First-principles data

formula	symmetry	case	functional	result
[Sn(NH3)(H2O)4]²⁺(aq)	-	roughly square pyramidal, singlet	ωB97M-V/SMD//B3LYP-D4 with no outer waters	HOMO eigenvalue -9.961 eV; LUMO eigenvalue (state may have diffuse character) 0.548 eV; continuum solvation free energy ΔG_solv -888.0 kJ mol⁻¹; magnitude of the dipole moment with the center of mass as origin 5.09 D
molybdenum disilicide	I4/mmm	cleavage along a (001) plane doped with Co at Mo sites, C11b structure with 2.44 Co atoms per nm² (equivalently 1 per 4 2D primitive cells), neutral cell, separation between planes 1.33 Å apart, both faces terminated by Si, relaxed fracture surface with Co on it	DFT-r2SCAN	Bader charge on Co -0.63 e; shortest Co-Si interatomic distance 2.232 angstrom; height of cobalt relative to the outermost substrate atom -1.60 angstrom